Calculated properties

## GaAl2B2N5 (space group Imm2), (010) surface, 21.4 Å film
HSE results
average nearest-neighbor distance: 1.675 Å
vertical distance between the film's topmost and bottommost nuclei: 19.59 Å
shortest nearest-neighbor distance: 1.542 Å